Calculated properties

InGa2B2Bi5 [R3m] (+3.6% biaxial strain in the (0001) plane) was studied in SCAN+rVV10, where its density of states within about 0.2 eV of the Fermi level equals 0.207 states/eV per atom.

Within vdW-DF-cx, Pb$_{2}$Sn$_{2}$ZnS$_{5}$ [R3m] is found to have a density of states within about 0.2 eV of the Fermi level of 0.031 states/eV per atom.

NbMoAl$_{6}$ [P4/mmm] was studied in r2SCAN+SOC, where its density of states within about 0.2 eV of the Fermi level equals 0.419 states/eV per atom.

Sn$_{3}$S [Pmm2] was studied in HSE06 (remark: doubtful: the k-mesh, or the interpolation on it, may be too coarse), where its density of states within about 0.2 eV of the Fermi level equals 0.289 states/eV per atom and its mean Fermi velocity equals 9.877 10⁵ m/s.